[DFT (r2SCAN)] PbTi2O6 (C2/m), at 600 K: 50% thermal conductivity accumulation frequency at 100 nm grain size = 105 cm⁻¹, 90% thermal conductivity accumulation frequency at 100 nm grain size = 502 cm⁻¹
[DFT (r2SCAN)] SrCa(O2)2 (C2), temperature: 300 K: 50% thermal conductivity accumulation frequency at 100 nm grain size = 92 cm⁻¹, 90% thermal conductivity accumulation frequency at 100 nm grain size = 211 cm⁻¹
[DFT (r2SCAN)] K3Eu(PO4)2 (P21/m), at 300 K: 50% thermal conductivity accumulation frequency at 100 nm grain size = 54 cm⁻¹, 90% thermal conductivity accumulation frequency at 100 nm grain size = 195 cm⁻¹
[DFT (r2SCAN)] Ca10(PO4)6Te (P-3), at 300 K: 50% thermal conductivity accumulation frequency at 100 nm grain size = 73 cm⁻¹, 90% thermal conductivity accumulation frequency at 100 nm grain size = 240 cm⁻¹
[DFT (r2SCAN)] BaPdTeO6 (P312), temperature: 600 K: 50% thermal conductivity accumulation frequency at 100 nm grain size = 86 cm⁻¹, 90% thermal conductivity accumulation frequency at 100 nm grain size = 283 cm⁻¹
[r²SCAN+rVV10] InCl3 (C2/m), temperature: 600 K: 50% thermal conductivity accumulation frequency at 100 nm grain size = 40 cm⁻¹, 90% thermal conductivity accumulation frequency at 100 nm grain size = 117 cm⁻¹
[DFT (r2SCAN)] chalcopyrite AgAlS2 (I-42d), temperature: 300 K: 50% thermal conductivity accumulation frequency at 100 nm grain size = 48 cm⁻¹, 90% thermal conductivity accumulation frequency at 100 nm grain size = 343 cm⁻¹
[r²SCAN+U] La2MnGaO6 (P21/c), temperature: 300 K: 50% thermal conductivity accumulation frequency at 100 nm grain size = 67 cm⁻¹, 90% thermal conductivity accumulation frequency at 100 nm grain size = 344 cm⁻¹
[DFT (r2SCAN)] Cu6GeMoS8 (P63mc), temperature: 600 K: 50% thermal conductivity accumulation frequency at 100 nm grain size = 43 cm⁻¹, 90% thermal conductivity accumulation frequency at 100 nm grain size = 64 cm⁻¹
[DFT (r2SCAN)] K3VO(CO3)(O2)2 (Cm), temperature: 300 K: 50% thermal conductivity accumulation frequency at 100 nm grain size = 43 cm⁻¹, 90% thermal conductivity accumulation frequency at 100 nm grain size = 103 cm⁻¹
[r²SCAN+U] FeScF6 (R-3), temperature: 300 K: 50% thermal conductivity accumulation frequency at 100 nm grain size = 104 cm⁻¹, 90% thermal conductivity accumulation frequency at 100 nm grain size = 357 cm⁻¹
[DFT (r2SCAN)] HgAs2O6 (P-31m), at 600 K: 50% thermal conductivity accumulation frequency at 100 nm grain size = 158 cm⁻¹, 90% thermal conductivity accumulation frequency at 100 nm grain size = 494 cm⁻¹